Computed values

gas-phase reaction RhH(CO)4 → Rh(CO)4 + H by PBE0-D3(BJ) (remark: not checked against measurements) -> 298 K enthalpy of reaction 269.0 kJ mol⁻¹, entropy of reaction at 298 K and 1 bar 114 J/(mol K)
a-InGaZnO (In:Ga:Zn = 1:3:2), Ga atom (bonded to 4 O at 1.79 to 1.91 Å), sample 5, generated by quenching, no defect introduced by r2SCAN (remark: such values missed their lab check; a learned potential made the glass) -> ⁷¹Ga NMR quadrupolar coupling parameter C_Q 22.3 MHz, asymmetry η_Q of the quadrupole coupling tensor 0.60
thermal ALD of Al3Ta on Al-terminated Al3Ta(110) from Ta(CH3O)5, then AlI3, then H2, doses: 10 Pa for 2 s then 100 Pa for 10 s then 100 Pa for 10 s, with 5 s purges by a mean-field microkinetic model on rev-vdW-DF2 (worse than guessing on published processes) (remark: this model missed its lab check; the model has no sink for the precursor's carbon, so any that stays limits growth; saturation is unsure, as dense layers rebuild the surface; no growth of Al3Ta, with solid TaC favoured; that may be false, as this functional puts deposition too far uphill) -> net Al growth per cycle at 300 °C 0.00 atoms/nm², net Ta growth per cycle at 300 °C 0.10 atoms/nm²
wurtzite ZnO with Sc on 4.17% of the cation sites and compensating vacancies on 2.08% of the cation sites, stress-free, one quasi-random Zn45Sc2O48 cell, single domain by r2SCAN+rVV10 (remark: this method missed its lab check; functionals disagree widely) -> piezoelectric modulus d33 23.5 pm/V, substrate-clamped piezoelectric response d33,f along c 12.01 pm/V
Cu2O (Pn-3m), N on O's site next to interstitial H, charge 0 by r2SCAN (remark: such values missed their lab check, which had only other elements) -> initial-state Cu 2p core-level shift ΔE_B with respect to the perfect crystal for the atom at 3.6 Å from the defect centre -0.05 eV, initial-state Cu 2p core-level shift ΔE_B with respect to the perfect crystal for the atom at 3.7 Å from the defect centre -0.04 eV, Cu 2p ΔBE (initial state, defective minus perfect crystal, 2-atom average at 4.0 Å from the defect center) 0.08 eV
SiIOH(ads) → SiOH(ads) + I(ads) on Si-terminated Mo₃Si(110) by RPBE//rev-vdW-DF2 (remark: not checked against measurements) -> ΔE_r (each adsorbed species calculated separately) -0.13 eV
La-doped wurtzite Al₀.₇₅Sc₀.₂₅N with La on 16.7% of cation sites, (0001) film, in-plane biaxial strain +3%, a single quasi-random Al₂₈Sc₁₂La₈N₄₈ configuration by r2SCAN (remark: not checked against measurements) -> basal-plane static dielectric constant at fixed strain 13.51, ε_zz (static, z ∥ c) at constant strain 17.42
amorphous In-Ga-Zn oxide (In:Ga:Zn = 2:1:1), In atom (bonded to 6 O; 3.68 Å from the defect) at interstitial H (charge +1; as a hydroxyl; nearest metals Zn at 2.5 Å, In at 2.5 Å, In at 2.6 Å, Ga at 2.7 Å and In at 3.1 Å) by r2SCAN (remark: not checked against measurements; a learned potential made the glass; without the cell's charged background, about 0.2 eV higher per unit of positive charge; with the core hole its sign may differ) -> ΔE_B(In 1s, initial state) with respect to the pristine-film In average 0.11 eV, initial-state In 1s core-level binding energy shift relative to the same atom in the defect-free structure 0.00 eV
4H-carborundum, Si vacancy, most stable configuration of each charge state by HSE06 (remark: its two charges lie on unlike sites or axes; not checked against measurements) -> Fermi level above E_V at which the stable charge state changes between -1 and -2, for a hydrostatic volume change of -1.5% 2.416 eV, Fermi level above E_V at which the stable charge state changes between -1 and -2, for a hydrostatic volume change of +1.5% 2.366 eV, thermodynamic transition level ε(-1/-2) relative to the valence band maximum under -2% biaxial strain in the (001) plane 2.257 eV, thermodynamic transition level ε(-1/-2) relative to the valence band maximum under +2% biaxial strain in the (001) plane 2.313 eV, CTL (-1/-2) from the valence band edge at -1% strain, [100] uniaxial loading, most favourable orientation 2.314 eV, CTL (-1/-2) from the valence band edge at +1% strain, [100] uniaxial loading, most favourable orientation 2.359 eV
a-InGaZnO (In:Ga:Zn = 4:1:1), In atom (neighbours O at 2.11, 2.12, 2.14, 2.26, 2.32 and 2.38 Å; H at 2.20 Å; nearest metal In at 3.24 Å; 2.2 Å from the defect) at interstitial H (charge 0; as H on metal; nearest metals In at 2.2 Å, In at 2.6 Å, Ga at 2.6 Å, In at 2.7 Å and In at 3.0 Å) by r2SCAN (remark: a learned potential made the glass; the structure isn't a minimum in HSE06; this method's Ga and In couplings were 30 to 70% too small in two measured radicals; the isotropic part lacks core polarization; this form is never the stable one in HSE06) -> Fermi contact term for ¹¹⁵In -374 MHz, ¹¹⁵In hyperfine interaction along the principal axis of weakest coupling -357 MHz, principal hyperfine parameter A_ii of ¹¹⁵In (second largest in magnitude) -380 MHz, principal ¹¹⁵In hyperfine coupling constant of greatest magnitude -384 MHz
InGaZnO₄ with an amorphous structure, Zn atom (bonded to 4 O; 3.51 Å from the defect) at interstitial H (charge -1; as a hydroxyl; nearest metals Ga at 2.4 Å, Zn at 2.6 Å, In at 2.8 Å, Ga at 3.1 Å and Zn at 3.3 Å) by HSE06 on r2SCAN geometries (remark: such values missed their lab check; a learned potential made the glass; metals trap two of the electrons, and in HSE06 such forms are almost never as stable as charge +1; includes a lasting rearrangement of the glass) -> ⁶⁷Zn C_Q 32.8 MHz
a-Al₂O₃ (7.2 OH/nm²), surface O atom (bonded to 3 Al; 3.8 Å below the adsorbate-free surface's top heavy atom) beside reacted InMe3 (split into C2H6In (on O) and CH3 (on Al)), coverage 0.90 × 10¹⁴ cm⁻² by r2SCAN+rVV10 (remark: one small patch, and a learned potential made the glass; the surface is metastable, as it has a lower form; other products may be lower) -> distance from O to its nearest bonded Al neighbour 1.80 angstrom, maximum bond distance r_max(O–Al) 1.89 angstrom
clean Ir(111), surface Ir atom (bonded to 9 Ir, and to As of the adsorbate; 0.1 Å above the adsorbate-free surface's top heavy atom) beside reacted AsH3 (split into As (on Ir) and 3 × H (on Ir)), coverage 0.98 × 10¹⁴ cm⁻² by PBEsol ΔSCF on r2SCAN+rVV10 geometries (remark: its lab check passed, but had no case like this; other products may be lower) -> Ir 4f7/2 core-electron binding energy (CEBE) from E_F on a scale anchored to one measured line 60.45 eV, Ir 4f7/2 chemical shift referenced to the substrate's own Ir 4f7/2 line -0.35 eV
a shorted capacitor of polar (Pca21) ZrO2 (001) between Rh(111) electrodes, 8 cation planes thick, fcc Rh strained to fit the film, abrupt single-domain model, polarization counted from cubic fluorite by HSE06 band edges on the r2SCAN+rVV10 line-up (remark: this method missed its lab check) -> n-type SBH (polarization away from the interface) 2.45 eV, Φ_n (P pointing toward the interface) 2.82 eV, hole barrier height for polarization directed away from the interface 3.10 eV, φ_Bp at the interface where P points from the film into the electrode 2.73 eV
hydroxylated m-ZrO₂(1̄11) surface (4.5 bridging OH/nm²), reaction C3H9OSi* + H2 → C3H10OSi + H* at a full inhibitor layer of (dimethylamino)trimethylsilane (bound by SiMe3(NMe2) + H* → SiC3H9* + C2H7N; 3.0 per nm²), 1.33 nm² periodic slab, gas held at 10 Pa by transition-state theory on optB88-vdW//r2SCAN+rVV10 (remark: r2SCAN+rVV10 missed its lab check on layers' densities and losses; a higher saddle may lie on the way; a lower path may exist) -> Arrhenius activation energy of the surface reaction starting from the adsorbed state at 250 °C 1.21 eV, log10 of the rate constant from the adsorbed state in s⁻¹ at 250 °C -3.0, lg(k_rev/s⁻¹), T = 250 °C 11.7, log10 of the reaction probability per surface collision at 250 °C -18.5
decomposition step of surface-bound cyclic C(CH₂CH₃)CH₂CH₂CH₂CH₂CH₂ to cyclic C(CH₂CH₃)CH₂CH₂CH₂CH₂CH plus adsorbed H on Ru(0001) by rev-vdW-DF2 (remark: not checked against measurements) -> ΔE_r (each adsorbed species calculated separately) -0.62 eV
cubic copper (Cu) (Fm3̄m), Li replacing Cu at the peak of the γ-surface path for a 1/2[11̄0] displacement on (110) by RPBE on r2SCAN geometries (remark: not checked against measurements) -> E_seg at the site nearest the fault plane, negative for binding -0.134 eV
hydroxylated monoclinic HfO₂(1̄11) with terminal and bridging OH densities of 2.3 and 2.3 nm⁻² respectively, band of the symmetric Si-C stretch of CH3 bonded to Si (one mode per cell) at the reacting site after the step O-H* + SiMe3(NMe2) → O-SiMe3* + HNMe2, computational cell 1.3 nm² in area by PBEsol (remark: not checked against measurements; the product may have lower forms; rough, from few k-points) -> IR intensity per cell summed over both in-plane directions 2.7 km/mol
Ce-doped polar orthorhombic ZrO₂ (Pca2₁) with Ce on 6.25% of cation sites, (001) thin film, +1% epitaxial strain, one Zr₃₀Ce₂O₆₄ SQS supercell, lowest unconstrained path found for ferroelectric switching of 32 f.u. by HSE06 on r2SCAN+rVV10 geometries (remark: not checked against measurements) -> energy barrier for polarization reversal 32.9 meV per formula unit
reaction Ni(CH2CHCH2)(Cp)* + H* → Ni(Cp)* + CH3CHCH2* on Ni(111) by optB88-vdW//rev-vdW-DF2 (remark: this method puts whole depositions too far uphill) -> ΔE_r (each adsorbed species calculated separately) -1.39 eV
bare W(110), SiH3(NSi2H6) adsorbed, 1.13 nm² cell by RPBE//r2SCAN+rVV10 (remark: not checked against measurements) -> molecular E_ads, negative for exothermic adsorption -4.45 eV
tetragonal (P42/nmc) HfO2 with Mg on 3.12% of the cation sites and compensating vacancies on 1.56% of the O sites, clamped to the polar phase's (111) plane at +3% biaxial strain, in its own lowest orientation, one quasi-random Hf31MgO63 cell by r2SCAN+rVV10 (remark: the tetragonal cell is distorted, and is tetragonal only on average) -> mean Born effective charge on Mg atoms 2.25 e, mean Born effective charge on Hf atoms 5.13 e, mean Born effective charge on O atoms -2.56 e
methylated amorphous SiO₂ model of SiOCH (2.8 × 10¹⁴ Si-CH₃/cm², 1.4 × 10¹⁴ OH/cm²) following chemisorption by O-H* + MoOF₄ → O-MoOF₃* + HF, reaction MoOF3* + H2 → MoHOF2* + HF, 1.45 nm² periodic slab, gas held at 10 Pa by transition-state theory on r2SCAN+rVV10 (remark: not checked against measurements; one patch of a glass that a learned potential made; the reference surface relaxed to a lower form; the slab may have a lower form) -> common logarithm of k_des in s⁻¹ for the volatile product at 250 °C 10.0, log10 of the reaction probability per surface collision at 250 °C -16.8
amorphous In-Ga oxide (In:Ga = 1:2), In atom (bonded to 5 O; 2.58 Å from the defect) at interstitial H (charge +1; as a hydroxyl; nearest metals Ga at 2.5 Å, In at 2.6 Å, In at 2.6 Å, In at 2.9 Å and In at 2.9 Å) by LAK on r2SCAN geometries (remark: such values missed their lab check, which had only other elements; a learned potential made the glass; includes a lasting rearrangement of the glass) -> ¹¹⁵In quadrupolar coupling constant C_Q -334 MHz
Si(100)(2×1) with 0.5 ML NH₂ and 0.5 ML H paired on each dimer, with NH₂ confined to one side of the row, C atom (in C5H8O2; bonded to 2 C and O) of reacted acetylacetone (enol) (inserted into a surface Si-Si bond), coverage 0.85 × 10¹⁴ cm⁻² by r2SCAN+rVV10 (remark: other products may be lower) -> length of the shortest carbon–carbon bond 1.34 angstrom, largest bonded C–C distance 1.49 angstrom, length of the C–O bond 1.36 angstrom, height along the surface normal, measured from the adsorbate-free slab's topmost heavy atom 1.5 angstrom
Mo(110), with half a layer of O in threefold hollows (2×1), O atom (bonded to C, and to 2 Mo of the surface; O-C 1.29 Å, O-surface Mo 2.20 to 2.21 Å) of intact adsorbed Mo(CO)6, coverage 0.89 per nm² by r2SCAN on r2SCAN+rVV10 geometries (remark: at best metastable, as a reacted form is lower) -> net Bader charge of the oxygen atom in the ground state -1.17 e, Q_Bader of O (final state, incl. core-hole charge) -0.78 e, extra electrons in the adsorbate's Bader volumes with the core hole relative to the ground state (overestimate of charge transfer) 0.86
the gas-phase reaction GeMe3(StBu) → GeMe3 + StBu by a collision-limit estimate on PBE0-D3(BJ) (remark: not checked against measurements) -> maximum possible log10 k∞ at 200 °C, k∞ in s⁻¹ -16.2, maximum possible log10 k∞ at 300 °C, k∞ in s⁻¹ -10.0, maximum possible log10 k∞ at 400 °C, k∞ in s⁻¹ -5.6
gas-phase silylation TS for MoBr₄ + SiH₄ → Mo(SiH₃)Br₃ + HBr, via the spin-triplet route by ωB97X-D3(BJ) -> bond-breaking Mo···Br distance 2.66 angstrom, Mayer bond order (MBO) of the Mo–Br bond being broken 0.67, bond-breaking H···Si distance 1.93 angstrom, Mayer bond order (MBO) of the H–Si bond being broken 0.20, length of the forming Mo–Si bond 2.60 angstrom, MBO(Mo···Si) for the bond being formed 0.80
regular bond between two silicon atoms near the Si(001)/SiO₂ interface, 0.2 Å into the amorphous SiO2 from interface 2, total charge 0, reaction: Si-Si + NH3 → Si-NH2 + H-Si by HISS + transition-state theory with a kT/h prefactor (remark: one path at one site in one model; the bonds that change differ from those named; not checked against measurements) -> log10(k_f/s⁻¹) with zero-point energy correction at 125 °C -26.7, log10(k_f/s⁻¹) with zero-point energy correction at 400 °C -10.3, decadic logarithm of the ZPVE-corrected rate constant of the reverse reaction in s⁻¹ at 125 °C 0.0, decadic logarithm of the ZPVE-corrected rate constant of the reverse reaction in s⁻¹ at 400 °C 5.5
the aqueous cleavage of the Si-Si bond of SiHF-Si on an edge of a ten-atom cage cut from silicon and capped with H, as on a (100) face (a cluster model of silicon) by HF, 3 further explicit waters, etchant at 1 mol/L, an alternative to the lowest path found, associative path by LC-ωPBE-D3(BJ)/SMD//B3LYP-D4 (remark: this method missed its lab check) -> effective activation Gibbs energy at 25 °C (maximum rise above the lowest preceding minimum, reactants included) 97.1 kJ mol⁻¹
tetragonal SrTiO3 (I4/mcm), Cu on Ti's site, charge -2, spin 1/2, about C1 symmetry, nucleus: Cu with 6 O at 1.98 to 2.11 Å, part of the defect and with the most spin by r2SCAN on HSE06 geometries (remark: transition-metal guests' couplings missed their lab check; some of the distortion may be the host's own; the orbital term is left out, and may be large) -> ⁶³Cu anisotropic hyperfine constant b (A∥ = a + 2b) 268 MHz
AlMe3 adsorbed on fluorinated rutile GeO2(110), with 5.6 terminal F and 5.6 bridging F per nm², coverage 0.93 per nm², reacted: split into AlCH3 (on F and O) and C2H6 (unbound), 2 Al-C bonds opened and 1 C-C bond formed by RPBE-D3//r2SCAN+rVV10 (remark: not checked against measurements; electrons probably enter the slab's conduction band, so it's sensitive to the cell and method; depends on the slab's thickness) -> reactive adsorption energy (against half a free Al2Me6 molecule) -2.31 eV